Compound, System, Method, Remark, Result
transfer of one hydrogen atom from adsorbed MoO(NH2) to the Mo/N-terminated β-Mo2N(001) surface to leave adsorbed MoO(NH), -, RPBE//rev-vdW-DF2, the program warned about an electronic state, "ETS − EIS, with the adsorbed reactant as initial state 1.17 eV"
amorphous-phase In2O3, "O atom (neighbours In at 2.15 Å (which has 5 O), In at 2.16 Å (6 O), In at 2.31 Å (6 O), In at 2.37 Å (5 O); 2.53 Å from the defect) at interstitial H (charge -1; as H on metal; nearest metals In at 1.9 Å, In at 2.0 Å, In at 2.9 Å, In at 3.0 Å and In at 3.2 Å)", HSE06 ΔSCF on r2SCAN geometries, "not checked against measurements; a learned potential made the glass; usually not the lowest form at this charge; without the cell's charged background, about 0.2 eV higher per unit of positive charge", core-electron binding energy shift ΔCEBE of O 1s from the O mean in the defect-free film -0.63 eV